First-principles data

r2SCAN+U predicts that Ra3Fe2AmO9 (P-3m1, trigonal) has a hole mass (in the ab plane) of 24 m_e.
DFT-r2SCAN predicts that BaAgF6 (P-1, triclinic) has a shear modulus of 22.0 GPa, a Young's modulus of 56.2 GPa, a Poisson ratio of 0.28, a density of 5.17 g/cm³, a hydrostatic bulk modulus of 40.9 GPa and a universal anisotropy index of 1.4.
DFT-r2SCAN predicts that RhPt2Zn (P4/mmm) has a permittivity at 633 nm (ε1) of -19 and a permittivity at 633 nm (ε2) of 19.
r2SCAN+rVV10 gives C13H17NO3 (Cc, monoclinic) an energy of formation of -0.26 eV per atom.
DFT-r2SCAN gives Ba2MgAu4In3 (P-4m2, tetragonal) a states at the Fermi level per eV per atom of its element (Ba 5d) of 0.95, a states at the Fermi level per eV per atom of its element (Au 5d) of 0.10, a states at the Fermi level per eV per atom of its element (In 5s) of 0.066 and a states at the Fermi level per eV per atom of its element (In 5p) of 1.07.
DFT-r2SCAN predicts that VSiSb (P4/nmm, tetragonal) has a states at Fermi level with spin-orbit coupling of 0.19 per eV per atom.
r2SCAN+rVV10 gives Rb3Tl3AgCl8 (C2/m, monoclinic) an energy above hull of 99 meV/atom, a cohesive energy of 3.01 eV/atom, a density of 4.06 g/cm³ and a formation energy with spin-orbit coupling of -1.429 eV/atom.
DFT-r2SCAN gives La3Mg3Al8 (Immm, orthorhombic) a bulk modulus of 63 GPa.
r2SCAN+rVV10 gives Ba2AuTeSe5 (Cmc21, orthorhombic) a mean Bader charge (Ba) of 1.44 e, a mean Bader charge (Au) of -0.05 e, a mean Bader charge (Te) of 0.89 e and a mean Bader charge (Se) of -0.74 e.
r2SCAN+U+rVV10 shifted to the HSE06 gap gives V3OF11 (P21, monoclinic) an onset of direct absorption at 1 per μm of 3.59 eV, a computed onset above band gap of 0.05 eV, an onset of direct absorption at 10 per μm of 4.11 eV, a direct absorption at 589 nm of 0.00 per μm and an efficiency of an ideal solar cell 0.5 μm thick by direct absorption of 0.9 %.
DFT-r2SCAN gives KTbP4O12 (P21, monoclinic) a hole mass (along b) of 2.8 m_e, a hole mass (at 16° from [10−1]) of 6.5 m_e and a hole mass (at 21° from [101]) of 25 m_e.
DFT-r2SCAN gives CsAu(NH3) (C2/c, monoclinic) an energy above hull of 12 meV/atom, a cohesive energy of 3.00 eV/atom, a density of 5.33 g/cm³ and a formation energy with spin-orbit coupling of -0.336 eV/atom.
r2SCAN+U predicts that FeV2O4 (C2/c, monoclinic) has a hole mass (at 5° from the normal to the ab plane) of 3.7 m_e, a hole mass (at 5° from a) of 4.3 m_e and a hole mass (along b) of 8.2 m_e.
DFT-r2SCAN gives NaGdPdO3 (C2/m, monoclinic) an electron mass (along b) of 0.18 m_e and an electron mass (at 6° from a) of 27 m_e.
DFT-r2SCAN predicts that Sc2PdAgGa4 (Amm2, orthorhombic) has a resistivity times mean free path along worst axis of 44.6 ×10⁻¹⁶ Ω m².
DFT-r2SCAN predicts that Ti4Ni3Pd2 (C2/m, monoclinic) has a bulk modulus of 170 GPa.
DFT-r2SCAN predicts that Sc7Cu2Se2 (Imm2, orthorhombic) has a site moments (Cu) of 0.03 μB.
r2SCAN+rVV10 predicts that C9H8Cl2O (P21/c, monoclinic) has an electrons per atom (filled shells, C 2p) of 2.8, a band centre from the valence band top (filled shells, C 2p) of -4.34 eV, an electrons per atom (filled shells, H 1s) of 0.7, a band centre from the valence band top (filled shells, H 1s) of -5.03 eV, an electrons per atom (filled shells, O 2p) of 4.6 and a band centre from the valence band top (filled shells, O 2p) of -3.33 eV.
DFT-r2SCAN predicts that Sr2Ni2Zn15 (R-3m, rhombohedral) has a unscreened plasma energy of free electrons of 3.93 eV, a least unscreened plasma energy over polarisations of 3.51 eV, a lowest plasmon of 12.09 eV, a plasmonic quality −ε1/ε2 at 633 nm of 0.59, a sunlight absorbed by an opaque piece of 28 % and a daylight through a 10 nm film of 21 %.
r2SCAN+U+rVV10 predicts that Tl3WBr8 (Cmc21, orthorhombic) has a net moment of 0.08 μB per atom.
DFT-r2SCAN gives AgMn(SeO4)2 (C2/m, monoclinic) an electron density of states mass of 4.8 m_e, an effective density of conduction states at 300 K of 2.6e+20 per cm³, a distance to the next conduction band of its spin of 1.22 eV, a hole mass of 2.6 m_e, a hole density of states mass of 8.0 m_e and an effective density of valence states at 300 K of 5.7e+20 per cm³.
DFT-r2SCAN gives Ra2AcBiO6 (R-3) a field gradient Vzz (Ra) of 9.86 ×10²¹ V/m², a field gradient's asymmetry (Ra) of 0.00, a field gradient Vzz (Bi) of 0.34 ×10²¹ V/m², a field gradient's asymmetry (Bi) of 0.00, a quadrupole coupling size (Bi) of 3.44 MHz and a highest NQR line (Bi) of 0.574 MHz.
r2SCAN+U predicts that In2CrPuO8 (Cmmm, orthorhombic) has an other spins edge below the valence band top of 0.92 eV and an other spins edge above the conduction band bottom of 1.25 eV.
r2SCAN+U gives NaVO(PO4) (Pnma, orthorhombic) a mean electron mass of 2.50 electron masses.